HSE06 on r2SCAN geometries run on low-density amorphous structure of InGaZnO₄ at 5.53 grams per cubic centimetre, Ga atom (bonded to 4 O at 1.80 to 1.85 Å), defect-free, quenched sample 7 (remark: such values missed their lab check; a learned potential made the glass) finished: quadrupole coupling C_Q of ⁷¹Ga = 15.7 MHz